Li4Ca3Ge2N6 [C2/m]; r²SCAN+rVV10; E_form -0.88 eV/atom
W2O5(SO4) [P2_1/c]; HSE06+D3; E_form -1.74 eV/atom